Computed values

At the DFT-r2SCAN level, monoclinic TiMo4Al (C2/m) shows a d_min(Mo–first shell) of 2.613 angstrom and a longest center-to-vertex distance in the Mo coordination polyhedron of 3.270 angstrom.